Cu₃Hg₂Be₂In₂AlTe₁₀ (space group C2) / HSE06 / computed band gap 1.5 eV
Ag₃TaO₄ (space group C2/c) / r2SCAN / atomic volume 15 Å3/atom
YGeTe (space group P-3m1) / r2SCAN+D4 / volumetric mass density 5.52 g/cm3 / decomposition energy (negative if stable) 218 meV per atom / density of states at the Fermi level 0.19 per eV per atom
Na3Si2B6 (space group P-3m1) / r2SCAN / shear modulus 53 GPa / E 127 GPa
NbCu₃Pb₁₀ (space group I4/m) / r2SCAN / net magnetization 0.0 μB per atom
Mg₂PdF₆ (103) (space group P4₂/mnm) / r2SCAN / γ_surf 0.8 J m-2
NaGa₃O₅ (space group C2/m) / r2SCAN / B0 151 GPa
Ge2TeS (space group P21/c) / r2SCAN+rVV10 / shear modulus 15 GPa / E 38 GPa